Simulation summary

gaseous Zr(OMe)4(thf), thf: tetrahydrofuran / PBE0-D3(BJ) / shortest Zr-O distance, centre to ligand 1.925 Å / longest Zr-O bond length, centre to ligand 2.436 Å / central Zr atomic charge from intrinsic atomic orbitals 1.61 e / net atomic charge of the central zirconium atom by Bader partitioning 2.66 e